Computed values

Crystal; Space group; System; Theory; Remark; Result
tetragonal germanium dioxide; -; Ta in an interstitial position; r2SCAN; -; "Bader charge on Ta for defect charge state q = +5 2.96 e; Bader charge on Ta for defect charge state q = +3 2.63 e; Bader charge on Ta for defect charge state q = +1 2.42 e"
A-lanthanum oxide; -; Ta incorporated on the La sublattice; r2SCAN; -; "Bader charge on Ta for defect charge state q = +2 3.00 e; Bader charge on Ta for defect charge state q = +1 2.49 e; Bader charge on Ta for defect charge state q = 0 1.95 e; Bader charge on Ta for defect charge state q = -3 1.00 e; Bader charge on Ta for defect charge state q = -4 0.80 e"
diamond cubic Si; Fd-3m; interstitial Ta; r2SCAN; "this charge state isn't settled; may be far off, from a poor partition"; Bader charge on Ta for defect charge state q = +1 0.82 e
rutile (titanium dioxide); -; Ta in an interstitial position; r2SCAN; the guest may have taken a host atom's site; Bader charge on Ta for defect charge state q = +5 3.07 e
rhombohedral ordered PbZr₀.₅Ti₀.₅O₃; R3m, no. 160; Ta incorporated on the Ti sublattice; r2SCAN; -; Bader charge on Ta for defect charge state q = +1 3.04 e